## reaction MoH2Cp2* → MoH2(Cp)* + (Cp)* on Mo(110) precovered with 1.1 (Cp) per nm², simulation cell of 1.75 nm² in the surface plane
rev-vdW-DF2 results
remark: this method missed its lab check on clean surfaces' barriers; it may split as it lands; the barrier may be far too high, as the path may not begin at the reactant's lowest pose
barrier height from the adsorbed reactant to the transition state: 0.48 eV

## elementary step Si₃H₈* + * → SiH₃SiH₂SiH₂* + H* on tetragonal MoSi₂(112) with Si termination
r²SCAN+rVV10//rev-vdW-DF2 results
remark: the same calculation in rev-vdW-DF2 missed its lab check
barrier height from the adsorbed reactant to the transition state: 0.32 eV
transition-state energy referenced to the vapour-phase reactant: -0.21 eV

## reaction Ti(CH3C(CH3)O)* → Ti* + CH3C(CH3)O* on Si-terminated C54-TiSi2(111)
rev-vdW-DF2 results
remark: this method missed its lab check; the barrier may be too low, as DFT didn't follow the whole path
barrier height from the adsorbed reactant to the transition state: 1.49 eV

## cleavage of H from the cyclic adsorbate cyclo[C(C(C)(CH₃))CHCC(CH₂)CHCH]*, leaving cyclo[C(C(C)(CH₃))CCC(CH₂)CHCH]* and H*, on Ru(0001)
rev-vdW-DF2 results
remark: this method missed its lab check
barrier height from the adsorbed reactant to the transition state: 0.92 eV

## decomposition of surface-bound CH₃CHCH₂ to surface-bound CH₃CHCH and hydrogen adatom on Cu(111)
rev-vdW-DF2 results
remark: this method missed its lab check
barrier height from the adsorbed reactant to the transition state: 1.33 eV
transition-state energy referenced to the vapour-phase reactant: 0.90 eV

## the reaction CHCC* → CCC* + H* on Ni(111)
RPBE//rev-vdW-DF2 results
barrier height from the adsorbed reactant to the transition state: 1.29 eV

## *CH₂C → *CHC + *H on CO*-precovered Rh(111), 6.0 CO* nm⁻², simulation cell of 1.01 nm² in the surface plane
optB88-vdW//rev-vdW-DF2 results
remark: the same calculation in rev-vdW-DF2 missed its lab check on clean surfaces' barriers
barrier height from the adsorbed reactant to the transition state: 1.43 eV
reverse barrier referenced to the products adsorbed separately: 0.75 eV
change in transition-state energy from the clean surface, with both energies relative to the gas: 0.06 eV

## NiSi(010) surface step SiF₃(ad) → SiF₂(ad) + F(ad) (Ni/Si-terminated, cell edges b < a < c)
RPBE//rev-vdW-DF2 results
barrier height from the adsorbed reactant to the transition state: 0.48 eV

## reaction Ta(N(CH3)2)(NH)* → Ta(N(CH3)2)N* + H* on N-terminated ε-TaN(10-11)
RPBE//rev-vdW-DF2 results
barrier height from the adsorbed reactant to the transition state: 0.42 eV

## surface reaction CH₂N_ads → HCN_ads + H_ads on CoAl(110), Al/Co termination
optB88-vdW//rev-vdW-DF2 results
remark: the same calculation in rev-vdW-DF2 missed its lab check
barrier height from the adsorbed reactant to the transition state: 0.97 eV

## elementary step SiCl₃CH₃* + * → SiCl₂CH₃* + Cl* on tetragonal WSi₂(112) with Si termination
RPBE//rev-vdW-DF2 results
remark: the reactant is unbound in this method, so this means little
barrier height from the adsorbed reactant to the transition state: 0.94 eV

## surface reaction NO(ads) → N(ads) + O(ads) on Al/Ni-terminated NiAl(110)
rev-vdW-DF2 results
remark: this method missed its lab check
barrier height from the adsorbed reactant to the transition state: 0.24 eV